{"compound": "La3GeS2", "space_group": "No. 164", "method": "PET-OMat-S (machine-learned potential)", "C44 [GPa]": 50.23, "Poisson's ratio νH in the Hill approximation": 0.283, "longitudinal acoustic velocity (polycrystalline average) [km s⁻¹]": 4.439, "speed of sound (shear waves, polycrystal) [km s⁻¹]": 2.440, "θD^el [K]": 268.7}